DFT results

We ran r²SCAN+rVV10 on a surface Hf atom (bonded to 5 O, and to S of the adsorbate; 0.8 Å below the adsorbate-free surface's top heavy atom) beside intact adsorbed EtSH on clean m-HfO₂(001) (coverage 0.95 × 10¹⁴ cm⁻²) (remark: the surface is metastable, as it has a lower form; at best metastable, as a reacted form is lower) and found that its shortest Hf–O bond length is 1.98 angstrom, its longest Hf-O bond distance is 2.33 angstrom and its Hf(surface)-S(adsorbate) bond distance is 2.72 angstrom.